First-principles data

Compound; Symmetry; System; Theory; E_strained − E_unstrained [meV per atom]; avg. in-plane stress (+ = tension) [GPa]
Ga2AlAs3; Imm2, no. 44; biaxially strained by -0.8% in the (001) plane; GGA-PBEsol; 1.042; -0.913
CdPSe3; R-3, no. 148; biaxially strained by -1% in the (0001) plane; rev-vdW-DF2; 1.616; -1.031
Ti4AlN3 MAX phase; -; biaxially strained by +2% in the (0001) plane; WC; 12.63; 8.854
w-indium mononitride; -; biaxially strained by -1.5% in the (10-10) plane; GFN1-xTB (tight binding); 3.136; -1.946